DFT results

compound	space group	system	theory	remark	work function [eV]
intermetallic Mg₈Ag₆Sn	-	thin (101̄1)-oriented layer, slab thickness of about 13 Å, indexed in the ordered cell, Ag atoms nearest the surface replaced with Pd	DFT (PBEsol)	-	3.98
intermetallic Ag₃Sn(100)	Imm2	thickness t = 4.7 Å	DFT (PBEsol)	doubtful	4.40
intermetallic Zr₂Ta₃Ir(101̄0)	P6₃/mmc	thickness t = 4.8 Å	TASK	-	3.31
intermetallic LaZn₂In	-	thin (001)-oriented layer, ca. 8 Å thick, in the ordered crystal's own setting	vdW-DF2	-	3.43
strontium bismuth oxide (Sr₃Bi₂O)	Cmcm	(110) face, thickness t = 7.5 Å	r2SCAN meta-GGA	-	2.46
yttrium indium selenide (Y₅InSe₄)	I4/m	(110) face, thickness t = 12.9 Å	r2SCAN+D3(BJ)-ATM	-	2.44
scandium(I) chloride	R3̄m	two-dimensional structure, 3-layer	HSE06+D3(BJ)	-	4.32
intermetallic Ir₂InGa(110)	P4/mmm	thickness t = 10.5 Å	r2SCAN meta-GGA	-	4.86
rhombohedral nickel sulphide(112̄0)	-	thickness t = 9.4 Å	DFT (PBEsol)	-	5.31
intermetallic La₃IrPt₂(100)	C2/m	thickness t = 6.9 Å	DFT (PBEsol)	-	3.31
NbReS4	P-1	sheet, 2 layers	r2SCAN meta-GGA	-	5.89
intermetallic Cu₇Al₃(100)	C2/m	thickness t = 6.4 Å	TASK	-	4.27